{"formula": "low quartz (silicon dioxide)", "case": "B_Si-Li_i, global-minimum configuration found for each charge state", "xc": "DD-r2SCAN", "remark": "the supercell may bias an open shell's anisotropy; not checked against measurements", "lowest principal value of the elastic dipole (positive if it expands the crystal) (charge +1, Fermi level at the valence band top) [eV]": -4.7, "middle principal value of the elastic dipole (positive if it expands the crystal) (charge +1, Fermi level at the valence band top) [eV]": -2.8, "highest principal value of the elastic dipole (positive if it expands the crystal) (charge +1, Fermi level at the valence band top) [eV]": 7.0}
{"formula": "Mo", "sg": "Im-3m", "case": "ordered alloy with Ge on 1 of 16 Mo sites, neutral Mo15Ge cell of symmetry Pm-3m", "xc": "DFT-r2SCAN", "remark": "good to about 1 Å³", "volume change per Ge atom (from the pure host) [Å³]": -1.4}
{"formula": "an adlayer of cod on Rh(100)", "case": "1.16 nm² cell, cod: 1,5-cyclooctadiene", "xc": "RPBE//rev-vdW-DF2", "remark": "not checked against measurements; lies above a mixture of thinner and denser layers in rev-vdW-DF2", "mean adsorption energy per adsorbate (negative if bound) (2.6 per nm²) [eV]": 0.13}
{"formula": "a shorted capacitor of tetragonal (P4mm) PbTiO3 (001) between RuO2-ended SrRuO3(001) electrodes", "case": "17 cation planes thick, ending in PbO, cubic perovskite SrRuO3 strained to fit the film, abrupt single-domain model, with Ca in place of all the outermost cations at its top interface, polarized away from the top interface", "xc": "RPBE on r2SCAN+rVV10 geometries", "remark": "the same calculation in HSE06 missed its lab check; sensitive to spin; a band edge is near the Fermi level in r2SCAN+rVV10, so carriers may spill into the film", "electron barrier (interface that the polarization points away from) [eV]": 1.25, "electron barrier (interface that the polarization points toward) [eV]": -0.03, "hole barrier (interface that the polarization points away from) [eV]": 0.46, "hole barrier (interface that the polarization points toward) [eV]": 1.74}
{"formula": "amorphous In-Ga-Zn-O (In:Ga:Zn = 4:1:1)", "case": "O atom (neighbours Zn at 1.96 Å (which has 4 O), In at 2.13 Å (5 O), In at 2.16 Å (4 O), In at 2.24 Å (5 O); 2.76 Å from the defect) at an O vacancy holding one H (charge +1; as H on metal; the missing O was bonded to 3 In; nearest metals In at 2.1 Å, In at 2.2 Å, In at 2.2 Å, In at 3.0 Å and In at 3.5 Å)", "xc": "LAK ΔSCF on r2SCAN geometries", "remark": "not checked against measurements; a learned potential made the glass; without the cell's charged background, about 0.2 eV higher per unit of positive charge", "core-level O 1s binding-energy shift (relative to its element's mean in the defect-free film) [eV]": 0.99}
{"formula": "fluorinated α-Al2O3(0001), with 15.3 F per nm²", "case": "ligand transfer F* + SiFCl3 → Cl* + SiF2Cl2, which hands Cl to a top Al atom (originally bonded to 3 O and 3 F), 1.37 nm² cell", "xc": "rev-vdW-DF2//r2SCAN+rVV10", "remark": "r2SCAN+rVV10 missed its lab check on barriers; a surface atom is also pulled from its site", "activation barrier (from the adsorbed state) [eV]": 3.12, "transition-state energy (relative to the separated reactants) [eV]": 2.87, "reverse barrier (from the adsorbed products) [eV]": 1.11, "overall barrier (largest rise from any state to a later one, desorption included) [eV]": 3.12}
{"formula": "cubic yttria", "case": "Ca_Y defect, charge 0, spin 1/2, on the Y site with 6 O at a mean 2.28 Å, about C1 symmetry, nucleus: Y with 6 O at 2.17 to 2.53 Å, 2.53 Å from the atom with the most spin", "xc": "DFT-HSE06", "remark": "a lower, rearranged state exists; the isotropic part lacks core polarization", "isotropic ⁸⁹Y hyperfine coupling a [MHz]": 8.42, "axial ⁸⁹Y hyperfine coupling b (A∥ = a + 2b) [MHz]": -1.98}
{"formula": "W impurity at the Σ9 (114)[1-10] symmetric tilt grain boundary in face-centered cubic Ir", "case": "Ir substitutional site, 3.1 Å off the boundary plane, 1 solute/1.25 nm²", "xc": "DFT-r2SCAN", "remark": "this method missed its lab check", "segregation energy from a substitutional site in bulk Ir (negative if bound) [eV]": -0.08}
{"formula": "originally adsorbate-free β-Si3N4(10-10) with 3.0 × 10¹⁴ N atoms/cm² each replaced by 3 Br", "case": "in-plane supercell area: 1.32 nm2", "xc": "HSE06//r2SCAN+rVV10", "remark": "a rebuilt layer, which a real surface needn't reach; this coverage is unstable against its neighbours, or a lower structure was missed", "highest occupied level of the slab's upper half (relative to vacuum) [eV]": -7.32, "lowest unoccupied level of the slab's upper half (relative to vacuum) [eV]": -2.15}
{"formula": "the aqueous cleavage of the Sc-O bond of ScF2(H2O)-OSc(OH)2(H2O) (a cluster model of Sc2O3) by water", "case": "3 further explicit waters, in pure water, hydrolysis", "xc": "r2SCAN-D4/SMD//B3LYP-D4", "remark": "this method missed its lab check; the metal has fewer neighbors than in many solids, so may react far more easily than its film; the metal may hold too few waters; ωB97M-V's barriers on metals are below measured ones; forms with a further bridge, which can be much lower, were left out", "Gibbs energy barrier at 25 °C (largest rise from the reactants or any minimum reached first) [kJ/mol]": 42.2, "log10 of the Eyring rate per bond in s⁻¹ (25 °C, in pure water)": 5.4}
{"formula": "amorphous In-Ga-Zn-O (In:Ga:Zn = 3:2:1)", "case": "In atom (bonded to 5 O; 3.03 Å from the defect) at interstitial H (charge -1; as a hydroxyl; nearest metals In at 2.5 Å, In at 2.6 Å, Ga at 2.6 Å, In at 2.6 Å and In at 2.8 Å)", "xc": "DFT-r2SCAN", "remark": "such values missed their lab check, which had only other elements; a learned potential made the glass; it may ionize in a larger cell; metals trap two of the electrons, and in HSE06 such forms are almost never as stable as charge +1", "quadrupole coupling C_Q of ¹¹⁵In [MHz]": -96, "field-gradient asymmetry η": 0.56}
{"formula": "amorphous Ga-Zn-O with Ga:Zn = 2:1", "case": "H atom (neighbours Zn at 1.65 Å (which has 3 O), Ga at 1.69 Å (4 O); nearest O at 2.44 and 2.52 Å) at interstitial H (charge -1; as H on metal; nearest metals Zn at 1.7 Å, Ga at 1.7 Å, Ga at 2.8 Å, Ga at 3.0 Å and Ga at 3.4 Å)", "xc": "LAK on r2SCAN geometries", "remark": "such values missed their lab check, which had only other elements; a learned potential made the glass; usually not the lowest form at this charge", "quadrupole coupling C_Q of ²H [MHz]": 0.063, "field-gradient asymmetry η": 0.46}
{"formula": "aqueous conversion of [Sc(C2O4)2(H2O)3]⁻ (pentagonal bipyramidal, singlet, ligand bound by 4 carboxyl O) to [Sc(C2O4)2(H2O)4]⁻ (square antiprismatic, singlet, ligand bound by 4 carboxyl O)", "case": "balanced by liquid water; ligand, in any protonation state: oxalate", "xc": "ωB97M-V/SMD//B3LYP-D4 with 12 explicit outer waters and a learned potential's vibrations", "remark": "not checked against measurements; unsure by about 10 kJ/mol", "standard Gibbs energy change at 25 °C [kJ/mol]": 4.0}
{"formula": "bare amorphous HfO2", "case": "surface Hf atom (bonded to 5 O, and to O of the adsorbate; 1.9 Å below the adsorbate-free surface's top heavy atom) beside reacted H2O (split into OH (on Hf) and H (on O)), coverage 0.84 per nm²", "xc": "r2SCAN on r2SCAN+rVV10 geometries", "remark": "one small patch, and a learned potential made the glass; other products may be lower", "Bader charge of Hf (ground state) [e]": 2.61, "Bader charge of Hf (with the core hole, counting its charge) [e]": 2.76}
{"formula": "amorphous In2O3", "case": "In atom (bonded to 6 O at 2.09 to 2.37 Å) (the higher in coupling of 2 such), defect-free, quenched sample 7", "xc": "HSE06 on r2SCAN geometries", "remark": "such values missed their lab check, which had only other elements; a learned potential made the glass", "quadrupole coupling C_Q of ¹¹⁵In [MHz]": -236}
{"formula": "amorphous In-Ga-Zn oxide (In:Ga:Zn = 2:3:1)", "case": "In atom (with a share of the trapped electrons; neighbours O at 2.17, 2.21, 2.23 and 2.28 Å; nearest metal In at 2.85 Å; 1.71 Å from the defect) at an O vacancy (charge 0; the missing O was bonded to 3 In and 1 Ga; nearest metals In at 1.7 Å, In at 2.3 Å, Ga at 2.5 Å, Ga at 2.8 Å and In at 2.8 Å)", "xc": "DFT-r2SCAN", "remark": "such values missed their lab check, which had only other elements; a learned potential made the glass", "quadrupole coupling C_Q of ¹¹⁵In [MHz]": 275, "field-gradient asymmetry η": 0.35}